First-principles data

We ran a mean-field microkinetic model on rev-vdW-DF2 (worse than guessing on published processes) on thermal ALD of Ru on Ru(0001) from Ru(MeCp)2, then NH3, then H2 (doses: 10 Pa for 2 s then 100 Pa for 10 s then 100 Pa for 10 s, with 5 s purges) (remark: this model missed its lab check; the model has no sink for the precursor's carbon, so any that stays limits growth; no growth of Ru, with solid C favoured; that may be false, as this functional puts deposition too far uphill) and found that its net Ru growth per cycle (100 °C) is 0.00 atoms/nm², its net Ru growth per cycle (200 °C) is 0.00 atoms/nm² and its net Ru growth per cycle (300 °C) is 0.00 atoms/nm².